First-principles data

formula, space group, system, functional, remark, result
Al3Mg2Rh, P63/mmc, "(10-10) facet, t_film = 4.5 Å", PBEsol, -, E_surf 1.1 J/m2
HfCo2B2, I4/mmm, "(100) surface, 5.1 Å film", LDA, -, E_vac − E_F 4.8 eV
Al7Co5Ni2, P-1, "neutral v_Ni, periodic cell with 28 atoms", r2SCAN, doubtful, electronic density of states near the Fermi level (within about 0.4 eV) 0.328 states/eV per atom; degree of spin polarisation around E_F 7.88 %; total spin magnetic moment of the cell 2.088 Bohr magnetons; largest atomic spin magnetic moment 0.974 Bohr magnetons
VPt12Pd3, P4/mmm, "Au substituting for Pt (site 3 of 5), 8.33% Au", rev-vdW-DF2, -, electronic density of states near the Fermi level (within about 0.4 eV) 1.337 states/eV per atom
Al2CuNiRu, I4mm, "(110) facet, t_film = 8.4 Å", HSE06, -, E_vac − E_F 4.9 eV
RbMgIrCl6, P312, "(11-20) surface, 12.5 Å film", HSE06, -, EA 4.7 eV
AgAu3La4, Pm, -, SevenNet-l3i5 (machine-learned potential), -, bulk modulus B_0 57 GPa
As2O8SrZr, C2/m, -, r²SCAN+rVV10, -, formation enthalpy -2.4 eV/atom